Si(100)-(2×1) slab fully H-capped at the dimers, one H per dimer atom, etch step (*Si)2(*SiH)Si(OH) + H2O(g) + H2O(g) → (*Si)2Si(OH)2 + *SiH2 + H2O(g) (H2O breaking the Si-Si dimer bond, with a second H2O as the proton's relay), surface unit cell of 1.18 nm²
functional: RPBE//r2SCAN+rVV10
remark: not checked against measurements
ΔE<sub>co</sub>-ads of the two molecules prior to reaction (negative means binding): -0.36 eV
ΔE<sub>r</sub> from isolated reactants to desorbed products: -0.38 eV
ΔE from separated reactants to adsorbed products, prior to desorption: -0.35 eV
reaction energy of the product desorption step: -0.03 eV

bare Si0.5Ge0.5(100), with buckled dimers (p(2×2)), SiH4 adsorbed, 1.22 nm² cell
functional: transition-state theory on rev-vdW-DF2//r2SCAN+rVV10
remark: not checked against measurements; one random arrangement of the alloy
E<sub>a</sub>(molecular desorption, 250 °C) in the Arrhenius rate law: 0.25 eV
150 °C rate constant for desorption as the intact molecule, as log10(k/s⁻¹): 11.8
250 °C rate constant for desorption as the intact molecule, as log10(k/s⁻¹): 12.4
350 °C rate constant for desorption as the intact molecule, as log10(k/s⁻¹): 12.8
450 °C rate constant for desorption as the intact molecule, as log10(k/s⁻¹): 13.0

rutile TiO2 with 1 Ca for Ti and 2 Ta for Ti in 8 formula units, lowest arrangement found, stress-free, space group Cm, the ideal rutile cell's axes a ≤ b, single domain at 0 K and fixed strain
functional: DFT (LDA)
remark: the same calculation in r2SCAN+rVV10 missed its lab check; the cell is polar, so this may be a frozen ferroelectric's response; undoped rutile TiO2 comes out much too soft
dielectric constant along b between fields of ±1 MV/cm: 87.8
P<sub>ind</sub> along b (E = 1 MV/cm, stiffer sense): 7.68 μC/cm2
energy stored per unit volume in a 1 MV/cm field along the stiffer of the ±b directions: 3.79 J/cm³
electric-field-induced polarisation under 1 MV/cm in the more polarisable sense of the b axis: 7.70 μC/cm2
stored energy density ∫E dP from 0 to 1 MV/cm along b, on the softer side of the P–E curve: 3.80 J/cm³

gas-phase dissociation Zr(MeCp)2Me → Zr(MeCp)Me + MeCp
functional: ωB97M-V//ωB97X-D3(BJ)
remark: not checked against measurements
dissociation energy at 0 K: 4.76 eV

gaseous AlPhCl2, name: dichloro(phenyl)aluminium
functional: ωB97M-V//ωB97X-D3(BJ)
C 2p contribution to the hole orbital after ionisation without geometry relaxation: 98 %
r<sub>rms</sub> of the orbital vacated on vertical ionisation: 1.8 Å

a-MoO<sub>3</sub> with 4.1 OH/nm² (Mo native oxide model), tricarbonyl(trimethylenemethane)ruthenium adsorbed, 1.46 nm² supercell, gas pressure 10 Pa
functional: transition-state theory on optB88-vdW//r2SCAN+rVV10
remark: not checked against measurements; one patch of a glass that a learned potential made
log10 of the equilibrium fractional coverage of the molecular (non-dissociated) precursor state at 250 °C, ignoring its reactions: -5.4

zinc-blende GaSb (F-43m), interstitial Cr
functional: r2SCAN+rVV10
remark: a lower state may be missing
unpaired-spin count for q = +1: 5
Cr site-projected magnetic moment inside the PAW augmentation sphere, defect charge +1: 3.71 Bohr magnetons

amorphous In-Ga-Zn oxide (In:Ga:Zn = 2:1:3), O atom (bonded to 3 In; to 4 In without the defect; 3.02 Å from the defect) at an O vacancy holding one H (charge -1; as H on metal; the missing O was bonded to 2 In and 2 Zn; nearest metals Zn at 1.9 Å, In at 1.9 Å, Zn at 2.3 Å, In at 2.6 Å and Zn at 3.7 Å)
functional: LAK on r2SCAN geometries
remark: such values missed their lab check; a learned potential made the glass; it may ionize in a larger cell; metals trap two of the electrons, and in HSE06 such forms are almost never as stable as charge +1
NQCC C_Q for ¹⁷O: 2.98 MHz

a-In-Ga-O (cation ratio In:Ga = 1:1), O atom (bonded to 3 In and 1 Ga; 3.13 Å from the defect) at an O vacancy holding one H (charge +1; as H on metal; the missing O was bonded to 3 In; nearest metals In at 2.0 Å, In at 2.2 Å, In at 2.5 Å, Ga at 3.4 Å and In at 3.4 Å)
functional: DFT-r2SCAN
remark: not checked against measurements; a learned potential made the glass; without the cell's charged background, about 0.2 eV higher per unit of positive charge; with the core hole its sign may differ
initial-state chemical shift of the O 1s binding energy from its mean in the defect-free film: 0.59 eV
initial-state contribution to the O 1s binding energy shift, referenced to the same atom with no defect present: 0.27 eV

amorphous InGaZnO_x (In/Ga/Zn molar ratio 5/1/3), O atom (bonded to 3 In; 1.74 Å from the defect) at interstitial H (charge +1; as a hydroxyl; nearest metals Zn at 2.4 Å, In at 2.5 Å, In at 2.8 Å, In at 3.0 Å and In at 3.1 Å)
functional: DFT-r2SCAN
remark: not checked against measurements; a learned potential made the glass; without the cell's charged background, about 0.2 eV higher per unit of positive charge; with the core hole its sign may differ
initial-state chemical shift of the O 1s binding energy from its mean in the defect-free film: -0.24 eV
initial-state contribution to the O 1s binding energy shift, referenced to the same atom with no defect present: 0.29 eV

an isolated pair of neutral Rb and Pb atoms, lowest electronic state found, spin-unrestricted
functional: scalar-relativistic r2SCAN
twice the total spin projection (2S_z) at 0.35 Å: 1
twice the total spin projection (2S_z) at 0.4 Å: 3
twice the total spin projection (2S_z) at 0.45 Å: 5
twice the total spin projection (2S_z) at 0.5 Å: 5
twice the total spin projection (2S_z) at 0.6 Å: 5
twice the total spin projection (2S_z) at 0.7 Å: 1

otherwise uncovered germanium (001) surface with 2×1 periodicity, reaction SiCl2* → SiCl* + Cl* (decomposition of an adsorbed fragment; the group's Cl moves to a surface Ge atom that is bonded to its site) bridging neighbouring atoms of two dimers in one row (Ge and Ge), surface cell area 2.56 nm²
functional: transition-state theory on HSE06-D3(BJ)//r2SCAN+rVV10
remark: r2SCAN+rVV10 missed its lab check on barriers
log k (base 10, s⁻¹), 300 °C: 6.6
log k (base 10, s⁻¹), 400 °C: 7.5
log k (base 10, s⁻¹), 500 °C: 8.2

excess Mo atom in non-crystalline Si<sub>4</sub>O<sub>5</sub>N<sub>2</sub>, in charge state +1, E<sub>F</sub> = (E<sub>VBM</sub> + E<sub>CBM</sub>)/2, averaged over the most favourable site per cell
functional: r2SCAN+rVV10 on r2SCAN geometries
remark: not checked against measurements; a learned potential made the glass
solution energy referenced to bulk Mo: 3.45 eV
insertion energy relative to an isolated Mo atom: -2.53 eV

clean NiAl(110), C atom (bonded to O and S, and to 2 Ni of the surface) of intact adsorbed COS, at a coverage of 1.08/nm²
functional: r2SCAN ΔSCF on r2SCAN+rVV10 geometries
remark: its lab check passed, but had no case like this; at best metastable, as a reacted form is lower
C 1s core-level binding energy (CLBE, Fermi-level reference, aligned to one measured peak): 285.47 eV

bare Ru(0001), reaction C4H9S* + NH3 → BuSH + NH2* at a full inhibitor layer of butanethiol (bound by BuSH → C4H9S* + ½ H2; 5.7 per nm²), 1.57 nm² cell
functional: r2SCAN+rVV10
Bader atomic charge of the S atom taking part in the reaction, at the transition state: -0.32 e
Bader atomic charge of the N atom taking part in the reaction, at the transition state: -1.15 e
Bader atomic charge of the H atom taking part in the reaction, at the transition state: 0.30 e

elementary step RhCl(PF3)2* → RhCl(PF3)* + PF3* on Si-terminated RhSi(011) in the MnP structure (b < a < c setting)
functional: optB88-vdW//rev-vdW-DF2
remark: this method puts whole depositions too far uphill
Δ<sub>r</sub>E for separately adsorbed species: 0.16 eV

slab model of the orthorhombic Pca21 HfO<sub>2</sub> (001) surface (free-standing, 6 cation layers), polar axis c, in-plane lattice relaxed, with areas as cut, with 1 × (OH⁻ added on the positive face and H⁺ added on the negative face) per 26 Å² cell
functional: r2SCAN+rVV10
remark: not checked against measurements
⟨M–O⟩ bond length of 2-coordinated O at the positive polar (P⁺) termination: 1.99 Å
average Bader charge on O atoms bonded to 2 cations at the positively polarized surface: -1.29 e
⟨M–O⟩ bond length of 4-coordinated O at the positive polar (P⁺) termination: 2.20 Å
average Bader charge on O atoms bonded to 4 cations at the positively polarized surface: -1.36 e
mean length of the bonds from OH to its 2 coordinating metal ions at the positive polar termination: 2.22 Å
mean net charge from Bader analysis of OH with 2 cation neighbours on the polarisation's positive face: -0.70 e

pseudomorphic Mo/Rh(100)
functional: RPBE
remark: the same calculation in r2SCAN+rVV10 missed its lab check on wetting
energy cost per film atom of growing monolayer 1 from strain-free bulk metal (negative when wetting is favoured): 0.33 eV
film growth energy per atom for monolayer 2, referenced to the relaxed bulk metal: 0.03 eV
change in surface energy on adding the first monolayer, relative to the bulk metal: 0.71 J/m²
E<sub>b</sub>(1 ML) = (E<sub>slab</sub> + N E<sub>atom</sub> − E<sub>ML</sub>/slab)/N: 5.32 eV
burial energy per atom of the first monolayer, below the substrate's top layer: -1.01 eV

amorphous InGaZnO_x (In/Ga/Zn molar ratio 4/2/3), In atom (bonded to 5 O at 2.03 to 2.25 Å), sample 6, generated by quenching, no defect introduced
functional: r2SCAN with semicore states
remark: such values missed their lab check, which had only other elements; a learned potential made the glass
¹¹⁵In quadrupole coupling C_Q (eQV_zz/h): -236 MHz

the gas-phase dissociative ionization e⁻ + InBr3(PMe3) → InBr3 + PMe3⁺ + 2 e⁻
functional: ωB97M-V//ωB97X-D3(BJ)
remark: not checked against measurements
thermochemical threshold at 0 K: 9.22 eV

the reaction Al(iPr-amd)Cl* → AlCl* + iPr-amd* on Al-terminated θ-CuAl2(001), iPr-amd: N,N'-diisopropylacetamidinate
functional: rev-vdW-DF2
remark: this method missed its lab check
intrinsic activation energy of the surface step, from the adsorbed reactant: 0.83 eV

quartz (silica) (P3<sub>2</sub>21, trigonal), F-for-O substitution (F<sub>O</sub>), N↑ − N↓ equivalent to 0 μB at q = +1 and 1 μB at q = 0
functional: DD-r2SCAN
remark: one charge is never the lowest (negative U)
ΔQ (+1/0): 6.08 amu^½ Å
largest atomic displacement between the +1 and 0 charge states: 0.92 Å

zinc blende AlN with Mg on 4.17% of the cation sites and Si on 4.17% of the cation sites, stress-free, one quasi-random Al44Mg2Si2N48 cell
functional: DFT (LDA)
remark: not checked against measurements
energy relative to the wurtzite-type (B4) structure: 52.8 meV per formula unit

polar orthorhombic HfO<sub>2</sub> (space group 29) with a cation-site C fraction of 3.12%, stress-free, Hf<sub>31</sub>CO<sub>64</sub> SQS supercell, one configuration
functional: DFT-r2SCAN
mean static k value at fixed strain: 20.9
clamped static relative permittivity along a (long axis): 18.9
static dielectric tensor component ε<sub>22</sub> at constant strain: 21.8
clamped static relative permittivity along the polar axis c: 22.1